DFT results

crystal; space group; case; method; remark; result
PdNiAu6; I4/mmm; -2% (001) biaxial strain; EAM (force field); -; "energy relative to the unstrained cell 4.343 meV/atom; mean in-plane stress, positive in tension -2.310 GPa"
Cu2InAlSe4; Fmm2; -; r²SCAN; -; "onset of strong absorption (10 per μm) 1.841 eV; reflectance at 589 nm 25.68 %; refractive index at 589 nm 2.925; extinction coefficient at 589 nm 0.581; refractive index at 193 nm 2.405; extinction coefficient at 193 nm 1.863"
Sr6AsP2At3; C2/m; C2/m order with 33% unlike pairs; HSEsol; -; computed band gap 2.1 eV
LaAu4In2; I4/mmm; -; N12; -; density of states within about 0.2 eV of the Fermi level 0.342 states/eV per atom
Pb2Cd3SeTe4; I4mm; at 6 GPa; MACE-MPA-0 (machine-learned potential); -; volume 28 Å³/atom
Sn4GeS4Se; R3m; -; PET-OMat-S (machine-learned potential); -; "elastic constant C44 25.95 GPa; Poisson's ratio (Hill average) 0.281; longitudinal speed of sound in a polycrystal 3.465 km/s; transverse speed of sound in a polycrystal 1.913 km/s; elastic Debye temperature 216.8 K"
Zn3CdHgSeTe4; Pm; uniaxial strain ε = +3% along [010]; r²SCAN; -; "energy relative to the unstrained cell 4.120 meV/atom; uniaxial stress, positive in tension 1.464 GPa"
carbon disulfide (CS2); P42/mnm; -; vdW-DF2; doubtful; hole mass (harmonic mean over directions) 1.298 m_e
CsMnBiCl6; P312; -; HSE06; -; computed band gap 4.6 eV
CsNaZn2P2; P4mm; -; HSE06; -; volume 25 Å³/atom
C12H12Cl12; P-1; -; r²SCAN+rVV10; -; volume 14 Å³/atom
Al5CuSe6S2; R3m; -; PET-MAD-S 1.6 (machine-learned potential); without LO-TO splitting; highest zone-center phonon 424 cm-1